{"compound": "TaMnCoAl", "space_group": "F-43m", "method": "HSE03", "theoretical E_g [eV]": 1.3}
{"compound": "In4AlP2Sb3", "space_group": "C2", "method": "r²SCAN", "theoretical E_g [eV]": 0.7}
{"compound": "Mg3S2Se", "space_group": "R3m", "method": "HSE06", "theoretical E_g [eV]": 3.8}
{"compound": "Ga2TeS", "space_group": "R3m", "method": "HSE06+D3", "theoretical E_g [eV]": 1.4}
{"compound": "C3H6N8", "space_group": "P-1", "method": "HSE06+D3(BJ)", "theoretical E_g [eV]": 5.3}
{"compound": "C4H5N3O5", "space_group": "P-1", "system": "(001)-plane biaxial strain: -1.2%", "method": "LDA", "theoretical E_g [eV]": 2.5}
{"compound": "TaNbMo2", "space_group": "Pmmm", "method": "PBEsol+DMFT", "theoretical E_g [eV]": 0.0}
{"compound": "CuInSn2O6", "space_group": "R3", "system": "uniaxial [0001] strain of -1.5%", "method": "HSE06", "remark": "doubtful", "theoretical E_g [eV]": 0.4}